Crystal & Symmetry & Theory & Result \\
\hline
PdCoCa$_{2}$N & #123 & r2SCAN meta-GGA & reflection dip wavelength λ$_{dip}$ 530 nm; reflectivity at the dip wavelength 44 % \\
Mg$_{4}$La$_{3}$Ge$_{4}$ & #71 & r2SCAN meta-GGA & electronic DOS at the Fermi energy 0.42 per eV per atom \\
GaZn$_{6}$Ir$_{2}$ & #12 & r2SCAN meta-GGA & interband part of Im ε(ω) at a photon energy of 3 eV 16; interband part of Im ε(ω) at a photon energy of 5 eV 11 \\
SrAu4Ga2Al & R-3m & r2SCAN meta-GGA & Al 3p orbital occupancy per atom 2.3; centre of gravity of the occupied Al 3p states with respect to the Fermi energy -4.79 eV \\
SiSCl & #2 & r2SCAN+rVV10 & ΔE(VB1–VB2) 1.10 eV \\
Al$_{3}$Ga$_{2}$SrBa$_{2}$ & #194 & r2SCAN meta-GGA & ΔE$_{f}$ -0.39 eV atom⁻¹ \\
Re$_{2}$CrO$_{8}$ & #12 & r2SCAN+U+rVV10 & magnitude of C$_{Q}$(Re) 884 MHz; highest ν$_{NQR}$(Re) 240 MHz \\
HgGaAlSe4 & I-4 & r2SCAN+rVV10 & basal-plane hole effective mass 1.1 m₀; hole effective mass along [001] 0.96 m₀ \\
SrBi2Cu2O4Te2 & I4/mmm & r2SCAN+rVV10 & mean Bader atomic volume of strontium 15.7 Å³; mean Bader atomic volume of bismuth 22.6 Å³; mean Bader atomic volume of copper 13.9 Å³; mean Bader atomic volume of oxygen 14.7 Å³; mean Bader atomic volume of tellurium 33.8 Å³ \\
AlNb$_{2}$B$_{6}$ & #191 & r2SCAN meta-GGA & CIELAB lightness L* 78; CIELAB a* 2; b* value 0.00; CIELAB chroma 2 \\
FeAgRbCl$_{5}$ & #15 & HSE06 hybrid DFT & highest Fe on-site moment magnitude within atom-centered spheres 3.93 μ_B; highest Cl on-site moment magnitude within atom-centered spheres 0.14 μ_B \\
Hg2ReO5(OH) & Cm & r2SCAN+rVV10 shifted to the HSE06 gap & 589 nm refractive index for polarization 51° off the c-axis 1.99; refractive index at 589 nm in a direction 13° from the a axis 2.05; n$_{b}$(589 nm) 2.13 \\
Ga$_{2}$RuLi & #225 & r2SCAN meta-GGA & Ru 4d PDOS at E$_{F}$ (states/eV/Ru atom) 0.81; Ga 4s PDOS at E$_{F}$ (states/eV/Ga atom) 0.038; Ga 4p PDOS at E$_{F}$ (states/eV/Ga atom) 0.28 \\
PuRb$_{2}$SbTe$_{4}$ & #10 & r2SCAN+rVV10 & antimony electric field gradient (V$_{zz}$) -3.09 ×10²¹ V/m²; asymmetry parameter η of the Sb EFG tensor 0.59; magnitude of C$_{Q}$(Sb) 40.6 MHz; highest ν$_{NQR}$(Sb) 11.5 MHz \\
Al$_{2}$MgO$_{4}$ & #156 & r2SCAN meta-GGA & Al 3p orbital occupancy per atom 0.7; mean energy of the filled aluminum 3p states measured from the valence band edge -3.56 eV; O 2p orbital occupancy per atom 5.3; mean energy of the filled oxygen 2p states measured from the valence band edge -2.42 eV \\
AlZn$_{3}$Pd$_{4}$Sr$_{2}$ & #115 & r2SCAN meta-GGA & single-crystal elastic constant C11 114 GPa; single-crystal elastic constant C12 51.7 GPa; single-crystal elastic constant C13 75.8 GPa; single-crystal elastic constant C33 114 GPa; single-crystal elastic constant C44 27.5 GPa; single-crystal elastic constant C66 18.0 GPa \\